At the r²SCAN+rVV10 level, Ba3Sn4Bi4 (space group Immm) shows a real permittivity ε′ at 633 nm of 6.0 and an imaginary part of the relative permittivity at 633 nm of 23.
According to r²SCAN, CaY3Rh4 (space group P4/mmm) has a real permittivity ε′ at 633 nm of -5.5 and an imaginary part of the relative permittivity at 633 nm of 9.1.
According to r²SCAN+rVV10, KLiLaTe4 (space group P4/nmm) has a real permittivity ε′ at 633 nm of 0.24 and an imaginary part of the relative permittivity at 633 nm of 1.6.
At the r²SCAN level, perovskite-type YRh3B (space group Pm-3m) shows a real permittivity ε′ at 633 nm of 13 and an imaginary part of the relative permittivity at 633 nm of 30.
At the r²SCAN level, ordered Mg1.5Zn0.5In (space group Ibam) shows a real permittivity ε′ at 633 nm of -24 and an imaginary part of the relative permittivity at 633 nm of 43.
At the r²SCAN level, Ti2CrGe2 (space group P4/mbm) shows a real permittivity ε′ at 633 nm of 11 and an imaginary part of the relative permittivity at 633 nm of 24.
According to r²SCAN+U, CrV2O6 (space group P42/mnm) has a real permittivity ε′ at 633 nm of 5.3 and an imaginary part of the relative permittivity at 633 nm of 4.9.
According to r²SCAN, BaPd6Ag6 (space group Immm) has a real permittivity ε′ at 633 nm of -5.4 and an imaginary part of the relative permittivity at 633 nm of 14.